We ran DFT (PBEsol) on HgCd₃Te₄ in Cm, No. 8 (-1% (100) biaxial strain) and found that its lattice constant a is 15.35 Å, its lattice constant b is 4.554 Å, its lattice constant c is 7.877 Å, its density is 6.416 g/cm³, its mean distance to the nearest neighbour is 2.800 Å and its shortest distance from Te to its first shell of neighbours is 2.798 Å.